Ta3CuZn2 (P4/mmm) | r2SCAN | density of states within about 0.2 eV of the Fermi level 0.488 states/eV per atom
ScPdCoGa (F-43m) | HSE06 (remark: not the ground state) | density of states within about 0.2 eV of the Fermi level 0.290 states/eV per atom | spin polarisation near the Fermi level 25.19 % | shear modulus (Hill average) 57.04 GPa | Young's modulus (Hill average) 147.8 GPa | elastic constant C11 172.1 GPa | elastic constant C12 94.37 GPa
VCrIr3Mn3 (P-6m2) | LDA | density of states within about 0.2 eV of the Fermi level 1.326 states/eV per atom
α-tantalum hemicarbide, shear strain of +3.6% between the [11-20] and [1-100] directions | HISS | density of states within about 0.2 eV of the Fermi level 0.188 states/eV per atom | energy relative to the unstrained cell 9.049 meV/atom | shear stress 6.380 GPa
Ti3WRu4 (P4/mmm) | HISS | density of states within about 0.2 eV of the Fermi level 0.292 states/eV per atom
IrCuAl2 (Fm-3m) | SCAN | density of states within about 0.2 eV of the Fermi level 0.339 states/eV per atom | mean Fermi velocity 8.617 10⁵ m/s
CaLa2CrO6 (R-3) | PBEsol | density of states within about 0.2 eV of the Fermi level 0.574 states/eV per atom | spin polarisation near the Fermi level 100 % | largest spin moment on one atom 1.693 μB
Z phase (TaCrN) | optB88-vdW | density of states within about 0.2 eV of the Fermi level 0.362 states/eV per atom
Nb2InC MAX phase (P63/mmc) | PBEsol | density of states within about 0.2 eV of the Fermi level 0.443 states/eV per atom
SrRu2BGe2 (P4/mmm) | HSE06 | density of states within about 0.2 eV of the Fermi level 0.267 states/eV per atom
B20 PdAl, shear strain of +2.25% between the [110] and [001] directions | AM05 | density of states within about 0.2 eV of the Fermi level 0.264 states/eV per atom | energy relative to the unstrained cell 1.631 meV/atom | shear stress 1.654 GPa
ZrCo2Si2 (I4/mmm) | r2SCAN | density of states within about 0.2 eV of the Fermi level 0.433 states/eV per atom | Drude plasma energy (mean over directions) 4.442 eV | Drude plasma energy (in the basal plane) 3.738 eV | Drude plasma energy (along c) 5.590 eV | resistivity times mean free path, ρλ (mean over directions) 12.82 10⁻¹⁶ Ω m² | resistivity times mean free path, ρλ (in the basal plane) 16.79 10⁻¹⁶ Ω m²